Calculated properties

## NH₂/H-terminated GaN(101̄0) (one NH₂ per surface Ga, one H per surface N), reaction NH2* + MeOH → OMe* + NH3 (surface group's replacement), computational cell spanning 0.99 nm^2
rev-vdW-DF2//r²SCAN+rVV10 results
remark: not checked against measurements
activation barrier (from the adsorbed state): 0.95 eV
transition-state energy (relative to the separated reactants): 0.34 eV
reverse barrier (from the adsorbed products): 0.96 eV

## monoclinic (P21/c) HfO2 with Si on 3.12% of the cation sites and Ti on 3.12% of the cation sites, stress-free, one quasi-random Hf30SiTiO64 cell
r²SCAN+rVV10 results
mean bond length of O: 2.098 Å

## amorphous phase of In-Ga-Zn-O with 2:1:3 cation stoichiometry, O atom (bonded to 1 Ga and 2 Zn; 2.97 Å from the defect) at an O vacancy holding one H (charge -1; as H on metal; the missing O was bonded to 2 In and 2 Zn; nearest metals Zn at 1.8 Å, Zn at 1.9 Å, In at 2.4 Å, In at 3.1 Å and Zn at 3.5 Å)
LAK on r²SCAN geometries results
remark: such values missed their lab check; a learned potential made the glass; the structure isn't a minimum in HSE06; it may ionize in a larger cell; metals trap two of the electrons, and in HSE06 such forms are almost never as stable as charge +1
quadrupole coupling C_Q of ¹⁷O: 4.59 MHz

## ZnO in the P63mc structure containing 5.9×10²⁰ boron impurities per cubic centimeter on 1.39% of the zinc lattice positions, periodic charge-neutral doping, pristine r2SCAN lattice constants, SOC not included
TASK on r²SCAN geometries results
remark: not checked against measurements
Fermi level above the conduction band edge: 0.783 eV